crystal & space group & system & functional & remark & result & experiment \\
\hline
In$_4$AuPd$_5$ & P4/mmm & neutral Pd vacancy (next to 4 Au, 4 In and 6 Pd), calculated in a cell of 40 atoms & r²SCAN & - & average DOS within approximately ±0.4 eV of the Fermi level 0.314 states/eV per atom & - \\
PtSSe & Cm & - & rVV10 & - & average DOS within approximately ±0.4 eV of the Fermi level 0.190 states/eV per atom; Voigt–Reuss–Hill shear modulus 31.49 GPa; VRH Young's modulus 78.11 GPa; Voigt-Reuss-Hill Poisson ratio ν$_{VRH}$ 0.240 & - \\
tetragonal yttrium dicarbide & I4/mmm & substitutional Cl impurity at the C site, 1/16 substitution & MS-PBEl & - & average DOS within approximately ±0.4 eV of the Fermi level 0.242 states/eV per atom & - \\
Hf2ZrVSe8 & P2/m & - & r²SCAN & - & average DOS within approximately ±0.4 eV of the Fermi level 0.266 states/eV per atom; spin polarisation of the electronic states near the Fermi level 59.46 %; maximum site-projected spin moment 1.509 μB & - \\
BiPd$_4$La$_2$Sb$_3$ & P$\bar{4}$m2 & substitutional Au impurity at the Pd site (site 2 of 3), 1/16 substitution & r2SCAN+SOC & - & average DOS within approximately ±0.4 eV of the Fermi level 0.400 states/eV per atom & - \\
SnAl$_5$Ca$_2$Sr$_3$ & P$\bar{6}$m2 & neutral Sr vacancy (5-fold site), calculated in a cell of 33 atoms & GGA-PBEsol & - & average DOS within approximately ±0.4 eV of the Fermi level 0.493 states/eV per atom & - \\
Cu$_2$LaSb$_2$ & Cmme & - & GGA-PBEsol & - & average DOS within approximately ±0.4 eV of the Fermi level 0.304 states/eV per atom & - \\
Cu$_3$Ag$_5$Co$_4$ & P3m1 & - & HSE & - & average DOS within approximately ±0.4 eV of the Fermi level 0.301 states/eV per atom; spin polarisation of the electronic states near the Fermi level -24.24 %; maximum site-projected spin moment 2.314 μB & - \\
Bi$_4$BaO$_6$Cl$_2$ & I4/mmm & - & r2SCAN+D3(BJ) & - & average DOS within approximately ±0.4 eV of the Fermi level 0.115 states/eV per atom & - \\
Pt$_2$YMg$_4$ & P4$_2$/mnm & neutral B in an interstitial position, calculated in a cell of 28 atoms & GGA-PBEsol & - & average DOS within approximately ±0.4 eV of the Fermi level 0.494 states/eV per atom & - \\
ruthenium(IV) oxide & Pa$\bar{3}$ & substitutional Nb impurity at the Ru site, 1/8 substitution & r²SCAN & - & average DOS within approximately ±0.4 eV of the Fermi level 0.557 states/eV per atom & - \\
L21 SnCo$_2$Mn & - & - & WC & - & average DOS within approximately ±0.4 eV of the Fermi level 0.467 states/eV per atom; spin polarisation of the electronic states near the Fermi level 48.36 %; maximum site-projected spin moment 3.175 μB & ordered moment = 3.6 μB (L2_1, for Mn) \\
Co$_2$YP$_2$ & P$\bar{3}$m1 & - & r2SCAN+SOC & - & average DOS within approximately ±0.4 eV of the Fermi level 0.642 states/eV per atom & - \\
CuGeAsS & R3m & substitutional P impurity at the As site, 6.25% P-doped & GGA-PBEsol & - & average DOS within approximately ±0.4 eV of the Fermi level 0.119 states/eV per atom & - \\
SnZn$_4$La$_2$Ge$_3$ & P$\bar{4}$m2 & - & HSE12s & - & average DOS within approximately ±0.4 eV of the Fermi level 0.322 states/eV per atom & - \\
MoMnSc$_2$O$_6$ & R3 & - & OFR2 & - & average DOS within approximately ±0.4 eV of the Fermi level 0.659 states/eV per atom; spin polarisation of the electronic states near the Fermi level -3.39 %; maximum site-projected spin moment 4.199 μB & - \\
Au6Si & P4/mmm & Cu substituting for Au (site 2 of 3), 1 in 24 & HSE & - & average DOS within approximately ±0.4 eV of the Fermi level 0.267 states/eV per atom & - \\
Y6PAs5 & C2/m & neutral As vacancy (site 1 of 3), 36-atom cell & HSE12s & - & average DOS within approximately ±0.4 eV of the Fermi level 0.154 states/eV per atom & - \\
Ir$_2$BaBP & I4mm & - & vdW-DF & - & average DOS within approximately ±0.4 eV of the Fermi level 0.280 states/eV per atom & - \\
Ru$_4$YP$_2$ & P4$_2$/mnm & substitutional Cu impurity at the Ru site, 1/16 substitution & GGA-PBEsol & - & average DOS within approximately ±0.4 eV of the Fermi level 0.748 states/eV per atom & - \\
Ge6Si5C3 & Cm & neutral C-on-Ge antisite (site 3 of 6), 28-atom cell & GGA-PBEsol & - & average DOS within approximately ±0.4 eV of the Fermi level 0.090 states/eV per atom & - \\
Al$_6$CuTa & P4/mmm & substitutional Zn impurity at the Cu site, 1/4 substitution & GGA-PBEsol & - & average DOS within approximately ±0.4 eV of the Fermi level 0.498 states/eV per atom & - \\
Fe$_2$Ce$_5$B$_6$ & R$\bar{3}$m & neutral Ce vacancy (17-fold site), calculated in a cell of 52 atoms & optB86b-vdW & doubtful: this method may have relaxed the cell to another structure than the given one & average DOS within approximately ±0.4 eV of the Fermi level 1.227 states/eV per atom & - \\
NaCl-type hafnium monoboride & - & - & v2-sregTM & - & average DOS within approximately ±0.4 eV of the Fermi level 0.595 states/eV per atom & - \\
Sn$_3$Si$_5$Ge$_8$ & R3m & substitutional P impurity at the Ge site (site 4 of 8), 12.5% P-doped & rev-vdW-DF2 & - & average DOS within approximately ±0.4 eV of the Fermi level 0.140 states/eV per atom & - \\
AlCu$_2$Pt & I$\bar{4}$m2 & substitutional Ge impurity at the Al site, 1/8 substitution & r²SCAN & - & average DOS within approximately ±0.4 eV of the Fermi level 0.335 states/eV per atom & - \\
Pd2Ag5 & C2/m & Pb substituting for Ag (site 1 of 3), 1 in 20 & HSE & - & average DOS within approximately ±0.4 eV of the Fermi level 0.240 states/eV per atom & - \\
SnSi$_6$C$_4$Ge$_3$ & Cm & neutral C vacancy (site 2 of 4), calculated in a cell of 42 atoms & r²SCAN & - & average DOS within approximately ±0.4 eV of the Fermi level 0.164 states/eV per atom & - \\
barium disilicide & P6/mmm & substitutional Au impurity at the Si site, 6.25% Au-doped & r²SCAN & - & average DOS within approximately ±0.4 eV of the Fermi level 0.450 states/eV per atom & - \\
AlGaNi$_2$Rh$_2$Ti$_2$ & P$\bar{4}$m2 & neutral Ga vacancy, calculated in a cell of 32 atoms & GGA-PBEsol & - & average DOS within approximately ±0.4 eV of the Fermi level 0.814 states/eV per atom & - \\
Nb$_3$TaTi$_3$C$_7$ & R3m & substitutional Cl impurity at the C site (site 5 of 7), 14.3% Cl-doped & r2SCAN+SOC & - & average DOS within approximately ±0.4 eV of the Fermi level 0.367 states/eV per atom & - \\
Ga2Al4N3As3 & P3m1 & Si substituting for Al (next to 4 As), 1 in 12 & r²SCAN & - & average DOS within approximately ±0.4 eV of the Fermi level 0.114 states/eV per atom & - \\